{"compound": "a Ta vacancy in a stack of amorphous Al2O3 between TaN(001) electrodes with 4.8 more O per nm²", "system": "in the electrode's outer plane at interface 1, at a site bonded to 5 N + 1 O, 8.0×10¹³ per cm²", "method": "r2SCAN", "remark": "one site in one model", "minimum O–N separation across the vacancy [angstrom]": 2.89}